Computed values

1. monoclinic HfO2 [P21/c], interstitial Ti, net spin 1 μB at charge +3 and 0 μB at charge +2: HSE06 (remark: the spin is unsure; the host also self-traps holes; such energies were too low in their lab check) classical (Franck-Condon) emission energy for radiative hole capture at charge +2 2.27 eV, vertical optical transition energy for hole ionization at q = +3 4.17 eV
2. beta-Si3N4 [P63/m], Rh(Si) center, spin magnetic moments of 0 and 1 μB in charge states +1 and 0, respectively: HSE06 (remark: such energies were too low in their lab check) photon energy of vertical emission on electron capture at charge +1, if radiative 3.94 eV, vertical photoionisation energy for electron release from charge state 0 5.34 eV, classical (Franck-Condon) emission energy for radiative hole capture at charge 0 0.43 eV, vertical optical transition energy for hole ionization at q = +1 1.83 eV